Simulation summary

formula	symmetry	system	theory	result
bct tin	I4/mmm, no. 139	-	r²SCAN+SOC	D(E) averaged from about 0.2 eV below to about 0.2 eV above EF 0.501 states/eV per atom; Fermi velocity averaged over the Fermi surface 15.94 10⁵ m/s
PtAl	R-3m, no. 166	-	DFT (PBE)	D(E) averaged from about 0.2 eV below to about 0.2 eV above EF 0.267 states/eV per atom; Fermi velocity averaged over the Fermi surface 9.763 10⁵ m/s
VFe2Si	Fm-3m, no. 225	constrained to the MnFe2Si lattice	SCAN	D(E) averaged from about 0.2 eV below to about 0.2 eV above EF 0.765 states/eV per atom; Fermi velocity averaged over the Fermi surface 1.694 10⁵ m/s; spin polarisation of the electronic states near the Fermi level 88.23 %; highest spin moment of any atom 0.634 μB
Ni2PtCuAl2	P-4m2	-	DFT-LDA	D(E) averaged from about 0.2 eV below to about 0.2 eV above EF 0.601 states/eV per atom
Pd2GeSi	Pmn21	-	DFT (PBE)	D(E) averaged from about 0.2 eV below to about 0.2 eV above EF 0.259 states/eV per atom
Co2AgAl	Fm-3m, no. 225	-	DFT (PBE)	D(E) averaged from about 0.2 eV below to about 0.2 eV above EF 1.362 states/eV per atom; Fermi velocity averaged over the Fermi surface 2.356 10⁵ m/s; spin polarisation of the electronic states near the Fermi level -60.42 %; highest spin moment of any atom 1.018 μB
RuIr	P-6m2, no. 187	under biaxial strain of -1% in the (10-10) plane	DFT (PBEsol)	D(E) averaged from about 0.2 eV below to about 0.2 eV above EF 0.832 states/eV per atom; Fermi velocity averaged over the Fermi surface 5.746 10⁵ m/s; strain energy 6.955 meV/atom; mean biaxial stress (tension positive) -8.166 GPa
ordered Zr0.5Hf0.5N	P-6m2, no. 187	-	AM05	D(E) averaged from about 0.2 eV below to about 0.2 eV above EF 0.258 states/eV per atom
TaNb2P3	I4/mmm, no. 139	-	DFT (PBEsol)	D(E) averaged from about 0.2 eV below to about 0.2 eV above EF 0.767 states/eV per atom
Au2Cu	P63/mmc, no. 194	-	WC	D(E) averaged from about 0.2 eV below to about 0.2 eV above EF 0.291 states/eV per atom
MoPtTe4	P-6m2, no. 187	-	DFT-LDA	D(E) averaged from about 0.2 eV below to about 0.2 eV above EF 0.395 states/eV per atom
HfZrTiN3	Imm2, no. 44	-1.5% uniaxial strain parallel to [100]	DFT (PBEsol)	D(E) averaged from about 0.2 eV below to about 0.2 eV above EF 0.372 states/eV per atom; strain energy 3.118 meV/atom; uniaxial stress (tension positive) -5.893 GPa